Computed values

* C₁₄H₁₂O₄S [No. 9]: DFT-HSE06 calculated band gap 3.54 eV
* Fe₅Ge₃ [No. 63]: DFT-r2SCAN volume 12.8 Å³ per atom
* Ba₂H₃At [No. 164]: DFT-r2SCAN electron mass (in the ab plane) 0.73 m_e, electron mass (along c) 0.44 m_e
* TiIr2Ga2 [Pmmn], 193Ir Mössbauer spectrum: DFT-r2SCAN mean isomer shift against Ir metal 0.68 mm/s